At the r²SCAN level, Nb5CrMn4 in P4/mmm, #123 shows a volume of 14.3 Å³ per atom. According to r2SCAN+rVV10, La4AuTeSe2 in P2/m, #10 has a net spin moment (with spin-orbit coupling) of 0.46 μB per formula unit. According to r2SCAN+U, MgFeP2O7 in P-1, #2 has a mean field temperature of 15 K, a Curie Weiss temperature of 0.72 K, a magnon bandwidth of 3.0 meV, a fastest magnon speed of 0.68 km/s and a slowest magnon speed of 0.07 km/s. According to r2SCAN+rVV10, RbZnIn2Br5 in I4/mcm has an electrons per atom (filled shells, In 5p) of 0.9, an electrons per atom (filled shells, Br 4p) of 5.5 and a band centre from the valence band top (filled shells, Br 4p) of -2.59 eV.